- TlZrTe₂ (thallium zirconium telluride) (space group R3̄m), (0001) face, a different cut: r2SCAN+rVV10 surface energy σ 0.37 J/m^2
- BaNiN (barium nickel nitride) (space group Pbcm), (100) face: r2SCAN meta-GGA surface energy σ 0.90 J/m^2
- CuCdI3 (space group P-31m), (2-1-12) surface: r2SCAN+rVV10 surface energy σ 0.22 J/m^2
- intermetallic Na₂Au (110) (space group I4/mcm): DFT (PBE) surface energy σ 0.34 J/m^2
- TlSc₂InSe₄ (thallium scandium indium selenide) (space group R3̄m), (0001) face, a different cut: r2SCAN+rVV10 (remark: may be polar) surface energy σ 0.65 J/m^2
- YNiRuGe₂ (yttrium nickel ruthenium germanide) (space group I4̄m2), (105) face, without spin polarization: r2SCAN meta-GGA surface energy σ 1.40 J/m^2
- intermetallic YNi₄In (100) (space group F4̄3m), different surface termination, without spin polarization: r2SCAN+rVV10 surface energy σ 2.13 J/m^2
- intermetallic VMn (102) (space group P4/nmm), without spin polarization: DFT (PBE) surface energy σ 2.87 J/m^2
- intermetallic RhInSn (101) (space group I4/mmm), a different cut: r2SCAN meta-GGA surface energy σ 0.92 J/m^2
- YAlO₃ (yttrium aluminum oxide) (space group Imma), (001) face: r2SCAN meta-GGA surface energy σ 1.81 J/m^2
- LiBa₃N (lithium barium nitride) (space group P6₃/mmc), (112̄0) face: DFT (PBE) surface energy σ 0.28 J/m^2
- intermetallic LaScRu₄ (0001) (space group P3̄m1): DFT (PBE) surface energy σ 1.17 J/m^2
- Ba₂Pt₂H (barium platinum hydride) (space group Immm), (001) face: r2SCAN meta-GGA surface energy σ 0.23 J/m^2
- CdI (cadmium iodide) (space group C2/m), (101̄) face: r2SCAN+D4 surface energy σ 0.12 J/m^2
- intermetallic Au₃InBi (100) (space group Cc): r2SCAN+rVV10 surface energy σ 0.55 J/m^2
- Ca₆GaSbO₂ (110) (space group Fm3̄m): r2SCAN meta-GGA surface energy σ 0.80 J/m^2